DFT results

According to DFT-r2SCAN, ZnIn2Ga8 (P4/mmm) has an average QTAIM atomic volume of Zn of 15.9 Å^3, an average QTAIM atomic volume of In of 23.6 Å^3 and an average QTAIM atomic volume of Ga of 19.5 Å^3. According to r²SCAN+rVV10, NaPaI4 (C2/m) has an average QTAIM atomic volume of Na of 9.8 Å^3, an average QTAIM atomic volume of Pa of 24.8 Å^3 and an average QTAIM atomic volume of I of 50.3 Å^3. At the r²SCAN+rVV10 level, Sn4Bi2P (R-3m) shows an average QTAIM atomic volume of Sn of 26.3 Å^3, an average QTAIM atomic volume of Bi of 33.4 Å^3 and an average QTAIM atomic volume of P of 25.6 Å^3. At the r²SCAN+rVV10 level, NaTl2HgCl5 (Cmc2_1) shows an average QTAIM atomic volume of Na of 9.5 Å^3, an average QTAIM atomic volume of Tl of 30.5 Å^3, an average QTAIM atomic volume of Hg of 20.4 Å^3 and an average QTAIM atomic volume of Cl of 30.7 Å^3. According to DFT-r2SCAN, Zr2Mo3Si4 (P2_1/c) has an average QTAIM atomic volume of Zr of 13.9 Å^3, an average QTAIM atomic volume of Mo of 15.8 Å^3 and an average QTAIM atomic volume of Si of 16.4 Å^3. At the DFT-r2SCAN level, orthorhombic Gd2Mo3O12 shows an average QTAIM atomic volume of Gd of 14.8 Å^3, an average QTAIM atomic volume of Mo of 11.4 Å^3 and an average QTAIM atomic volume of O of 17.7 Å^3. At the DFT-r2SCAN level, TaPt3Cu (C2/c) shows an average QTAIM atomic volume of Ta of 12.0 Å^3, an average QTAIM atomic volume of Pt of 17.3 Å^3 and an average QTAIM atomic volume of Cu of 10.8 Å^3. At the DFT-r2SCAN level, V2CSe (P63/mmc) shows an average QTAIM atomic volume of V of 8.8 Å^3, an average QTAIM atomic volume of C of 11.6 Å^3 and an average QTAIM atomic volume of Se of 20.0 Å^3. At the r²SCAN+rVV10 level, Ca2SbS (R-3m) shows an average QTAIM atomic volume of Ca of 14.1 Å^3, an average QTAIM atomic volume of Sb of 45.4 Å^3 and an average QTAIM atomic volume of S of 33.3 Å^3. At the DFT-r2SCAN level, AgAlCr4S8 (F-43m) shows an average QTAIM atomic volume of Ag of 20.4 Å^3, an average QTAIM atomic volume of Al of 5.7 Å^3, an average QTAIM atomic volume of Cr of 9.8 Å^3 and an average QTAIM atomic volume of S of 23.9 Å^3. At the r²SCAN+rVV10 level, C6H14F2MoN2O4 (C2/c) shows an average QTAIM atomic volume of N of 11.3 Å^3, an average QTAIM atomic volume of H of 5.8 Å^3, an average QTAIM atomic volume of Mo of 9.0 Å^3, an average QTAIM atomic volume of C of 8.4 Å^3, an average QTAIM atomic volume of O of 16.3 Å^3 and an average QTAIM atomic volume of F of 15.6 Å^3. At the r²SCAN+rVV10 level, K4ScNp3Se8 (R-3m) shows an average QTAIM atomic volume of K of 21.4 Å^3, an average QTAIM atomic volume of Sc of 11.5 Å^3, an average QTAIM atomic volume of Np of 22.2 Å^3 and an average QTAIM atomic volume of Se of 37.9 Å^3. At the DFT-r2SCAN level, In8IrO8 (Fm-3m) shows an average QTAIM atomic volume of In of 16.5 Å^3, an average QTAIM atomic volume of Ir of 27.7 Å^3 and an average QTAIM atomic volume of O of 13.8 Å^3. According to DFT-r2SCAN, pyrite CuTe2 has an average QTAIM atomic volume of Cu of 13.9 Å^3 and an average QTAIM atomic volume of Te of 29.6 Å^3. According to r²SCAN+U, KPuVBr6 (P-31c) has an average QTAIM atomic volume of K of 23.0 Å^3, an average QTAIM atomic volume of Pu of 21.7 Å^3, an average QTAIM atomic volume of V of 12.5 Å^3 and an average QTAIM atomic volume of Br of 41.5 Å^3. According to DFT-r2SCAN, HfTi2Ir (Immm) has an average QTAIM atomic volume of Hf of 16.4 Å^3, an average QTAIM atomic volume of Ti of 12.8 Å^3 and an average QTAIM atomic volume of Ir of 26.4 Å^3. At the DFT-r2SCAN level, YCu5Al (Pnma) shows an average QTAIM atomic volume of Y of 14.6 Å^3, an average QTAIM atomic volume of Cu of 14.9 Å^3 and an average QTAIM atomic volume of Al of 11.2 Å^3. According to DFT-r2SCAN, Li4NCl (R-3m) has an average QTAIM atomic volume of Li of 3.4 Å^3, an average QTAIM atomic volume of N of 28.8 Å^3 and an average QTAIM atomic volume of Cl of 32.3 Å^3. According to DFT-r2SCAN, TmAgPb (P-62m) has an average QTAIM atomic volume of Tm of 17.9 Å^3, an average QTAIM atomic volume of Ag of 22.6 Å^3 and an average QTAIM atomic volume of Pb of 30.9 Å^3. At the DFT-r2SCAN level, Y3Mg3CuZnAl (P-6) shows an average QTAIM atomic volume of Y of 18.7 Å^3, an average QTAIM atomic volume of Mg of 9.2 Å^3, an average QTAIM atomic volume of Cu of 40.9 Å^3, an average QTAIM atomic volume of Zn of 37.0 Å^3 and an average QTAIM atomic volume of Al of 41.4 Å^3. According to DFT-r2SCAN, D022 Pd3In has an average QTAIM atomic volume of Pd of 16.4 Å^3 and an average QTAIM atomic volume of In of 14.7 Å^3. According to DFT-r2SCAN, Sc12Ni6Ga (Im-3) has an average QTAIM atomic volume of Sc of 14.0 Å^3, an average QTAIM atomic volume of Ni of 24.0 Å^3 and an average QTAIM atomic volume of Ga of 37.8 Å^3. At the r²SCAN+U level, BaSmCuO2(BO3) (P4bm) shows an average QTAIM atomic volume of Ba of 22.1 Å^3, an average QTAIM atomic volume of Sm of 14.6 Å^3, an average QTAIM atomic volume of Cu of 9.7 Å^3, an average QTAIM atomic volume of B of 1.4 Å^3 and an average QTAIM atomic volume of O of 12.9 Å^3. According to DFT-r2SCAN, Na3U2TaN6 (C2/m) has an average QTAIM atomic volume of Na of 8.7 Å^3, an average QTAIM atomic volume of U of 16.4 Å^3, an average QTAIM atomic volume of Ta of 10.6 Å^3 and an average QTAIM atomic volume of N of 16.2 Å^3. According to DFT-r2SCAN, Y5Hf3N8 (R-3m) has an average QTAIM atomic volume of Y of 12.8 Å^3, an average QTAIM atomic volume of Hf of 11.4 Å^3 and an average QTAIM atomic volume of N of 14.3 Å^3. According to r²SCAN+rVV10, Tl3Bi2SbSe6 (C2/m) has an average QTAIM atomic volume of Tl of 30.1 Å^3, an average QTAIM atomic volume of Bi of 24.0 Å^3, an average QTAIM atomic volume of Sb of 22.7 Å^3 and an average QTAIM atomic volume of Se of 31.2 Å^3. According to r²SCAN+U+rVV10, KCuPuBr6 (C2/c) has an average QTAIM atomic volume of K of 21.9 Å^3, an average QTAIM atomic volume of Cu of 13.0 Å^3, an average QTAIM atomic volume of Pu of 19.8 Å^3 and an average QTAIM atomic volume of Br of 39.3 Å^3. According to DFT-r2SCAN, HfZrFe (C2/m) has an average QTAIM atomic volume of Hf of 19.4 Å^3, an average QTAIM atomic volume of Zr of 17.0 Å^3 and an average QTAIM atomic volume of Fe of 19.9 Å^3. At the DFT-r2SCAN level, W5Mo6Al (Immm) shows an average QTAIM atomic volume of W of 16.7 Å^3, an average QTAIM atomic volume of Mo of 15.9 Å^3 and an average QTAIM atomic volume of Al of 9.2 Å^3. At the DFT-r2SCAN level, Nb2CrB2 (P4/mbm) shows an average QTAIM atomic volume of Nb of 12.4 Å^3, an average QTAIM atomic volume of Cr of 11.5 Å^3 and an average QTAIM atomic volume of B of 10.4 Å^3. At the DFT-r2SCAN level, CaPt3As (P4/nmm) shows an average QTAIM atomic volume of Ca of 12.9 Å^3, an average QTAIM atomic volume of Pt of 21.1 Å^3 and an average QTAIM atomic volume of As of 16.3 Å^3. According to DFT-r2SCAN, Ca3In2Ga3 (Cmcm) has an average QTAIM atomic volume of Ca of 15.6 Å^3, an average QTAIM atomic volume of In of 30.4 Å^3 and an average QTAIM atomic volume of Ga of 29.7 Å^3.